Simulation summary

germanium (space group Fd$\bar{3}$m), interstitial He at the perfect screw dislocation, Burgers vector 1/2⟨110⟩, line along ⟨110⟩, core structure: glide set, reconstructed with a double period, one defect per 16.1 Å of line / HSE06 on r2SCAN geometries (remark: the same calculation in r2SCAN missed its lab check in Si; the clean core has a lower form, which was corrected for; an electronic state is unsure) / binding energy to the dislocation (positive if they attract, Fermi level 0.17 eV above the valence band) 0.50 eV / binding energy to the dislocation (positive if they attract, Fermi level 0.42 eV above the valence band) 0.50 eV
aluminum antimonide (space group F$\bar{4}$3m), Sb on Al's site at the Sb core of the 30° Shockley partial, Burgers vector 1/6⟨112⟩, line along ⟨110⟩, glide plane (111), core structure: glide set, with its core atoms paired along the line, one defect per 17.5 Å of line / DFT (r2SCAN) (remark: this method missed its lab check in Si; includes the potential of a charged line, which depends on the cell) / binding energy to the dislocation (positive if they attract, Fermi level 0.14 eV above the valence band) 0.10 eV / binding energy to the dislocation (positive if they attract, Fermi level 0.78 eV above the valence band) 1.03 eV
gallium antimonide (space group F$\bar{4}$3m), Si on Ga's site at the Sb core of the 90° Shockley partial, Burgers vector 1/6⟨112⟩, line along ⟨110⟩, glide plane (111), core structure: glide set, with the double-period reconstruction, one defect per 17.3 Å of line / HSE06 on r2SCAN geometries (remark: the same calculation in r2SCAN missed its lab check in Si; the core shifts or is rebuilt, so it depends on the defects' spacing; includes the potential of a charged line, which depends on the cell; an electronic state is unsure) / binding energy to the dislocation (positive if they attract, Fermi level at mid-gap, charge -1 at the core and +1 in the bulk) 0.28 eV / binding energy to the dislocation (positive if they attract, charge +1) 0.04 eV
aluminum arsenide (space group F$\bar{4}$3m), Mg on Al's site at the As core of the 30° Shockley partial, Burgers vector 1/6⟨112⟩, line along ⟨110⟩, glide plane (111), core structure: glide set, with its core atoms paired along the line, one defect per 16.1 Å of line / HSE06 on r2SCAN geometries (remark: the same calculation in r2SCAN missed its lab check in Si; includes the potential of a charged line, which depends on the cell) / binding energy to the dislocation (positive if they attract, charge -1) 0.57 eV
zinc oxide (space group P6$_3$mc), N on O's site at the threading mixed (a+c) dislocation, b = 1/3⟨11-23⟩, line direction [0001], slip plane (1$\bar{1}$00), lowest-energy core found, one defect every 10.4 Å along the line / HSE06 on r2SCAN geometries (remark: the same calculation in r2SCAN missed its lab check in Si; the core shifts or is rebuilt, so it depends on the defects' spacing; may not be converged with the cell's size) / binding energy to the dislocation (positive if they attract, Fermi level at mid-gap, charge +2 at the core and 0 in the bulk) 0.97 eV / binding energy to the dislocation (positive if they attract, charge 0) 0.73 eV / binding energy to the dislocation (positive if they attract, charge -1) 0.34 eV
platinum (space group Fm$\bar{3}$m), interstitial O at the 1/2⟨110⟩ 60° dislocation, Burgers vector b = 1/2⟨110⟩, ξ = ⟨110⟩, glide on (111), linear defect density of 1 per 8.3 Å / RPBE on PBEsol geometries (remark: the same calculation in r2SCAN missed its lab check in other metals) / binding energy to the dislocation (positive if they attract) 1.11 eV
silicon (space group Fd$\bar{3}$m), Hf on Si's site at the perfect screw dislocation, Burgers vector 1/2⟨110⟩, line along ⟨110⟩, core structure: glide set, reconstructed with a double period, one defect per 15.4 Å of line / DFT (r2SCAN) (remark: this method missed its lab check) / binding energy to the dislocation (positive if they attract, Fermi level 0.21 eV above the valence band) 1.69 eV / binding energy to the dislocation (positive if they attract, Fermi level 0.57 eV above the valence band) 1.69 eV
indium phosphide (space group F$\bar{4}$3m), O on P's site at the In core of the perfect 60° dislocation, Burgers vector 1/2⟨110⟩, line along ⟨110⟩, glide plane (111), core structure: glide set, with a 5/7 ring and a single period, one defect per 16.7 Å of line / DFT (r2SCAN) (remark: this method missed its lab check in Si; includes the potential of a charged line, which depends on the cell) / binding energy to the dislocation (positive if they attract, Fermi level 0.22 eV above the valence band) 0.75 eV / binding energy to the dislocation (positive if they attract, Fermi level 0.89 eV above the valence band) 1.28 eV
gallium arsenide (space group F$\bar{4}$3m), Au on Ga's site at the As core of the perfect 60° dislocation, Burgers vector 1/2⟨110⟩, line along ⟨110⟩, glide plane (111), core structure: glide set, with a 5/7 ring and a single period, one defect per 16.0 Å of line / HSE06 on r2SCAN geometries (remark: the same calculation in r2SCAN missed its lab check in Si) / binding energy to the dislocation (positive if they attract, Fermi level 0.17 eV above the valence band) 2.07 eV / binding energy to the dislocation (positive if they attract, Fermi level 1.08 eV above the valence band) 0.78 eV
Ir (space group Fm-3m), Ti on Ir's site at the 1/2⟨110⟩ 60° dislocation, Burgers vector 1/2⟨110⟩, line along ⟨110⟩, glide plane (111), one defect per 8.1 Å of line / RPBE on PBEsol geometries (remark: the same calculation in r2SCAN missed its lab check in other metals) / binding energy to the dislocation (positive if they attract) 0.46 eV
boron arsenide (space group F$\bar{4}$3m), In on B's site at the B core of the 90° Shockley partial, Burgers vector 1/6⟨112⟩, line along ⟨110⟩, glide plane (111), core structure: glide set, with the double-period reconstruction, one defect per 13.5 Å of line / HSE06 on r2SCAN geometries (remark: the same calculation in r2SCAN missed its lab check in Si) / binding energy to the dislocation (positive if they attract, Fermi level 0.13 eV above the valence band) 1.58 eV / binding energy to the dislocation (positive if they attract, Fermi level 0.98 eV above the valence band) 1.49 eV
carbon (space group Fd$\bar{3}$m), Ge on C's site at the 30° Shockley partial, Burgers vector 1/6⟨112⟩, line along ⟨110⟩, glide plane (111), core structure: glide set, with its core atoms paired along the line, one defect per 10.1 Å of line / HSE06 on r2SCAN geometries (remark: the same calculation in r2SCAN missed its lab check in Si) / binding energy to the dislocation (positive if they attract, charge 0) 2.14 eV